Calculations on the reaction Ru(C2H5)Cp(CO)2* → Ru(cyclo[CCHCHCHCH])(C2H5)(CO)2* + H* on Ru(0001) precovered with 10.1 O per nm² (1.59 nm² cell) with rev-vdW-DF2 yield a C-H distance in the transition state (breaking bond) of 1.69 Å, a magnitude of the transition state's imaginary frequency (rigid slab) of 838 cm-1, a net Bader charge on the adsorbate in the transition state of 0.06 e and a zero-point correction to the forward barrier of -0.19 eV. With rev-vdW-DF2, we obtain for the reaction PhEt* + O* → cyclo[C(CHCH3)CHCHCHCHCH]* + OH* on Mo(321) (PhEt: ethylbenzene) a C-H distance in the transition state (breaking bond) of 1.44 Å, a H-O distance in the transition state (forming bond) of 1.20 Å, a magnitude of the transition state's imaginary frequency (rigid slab) of 1302 cm-1, a net Bader charge on the adsorbate in the transition state of -1.92 e and a zero-point correction to the forward barrier of -0.11 eV.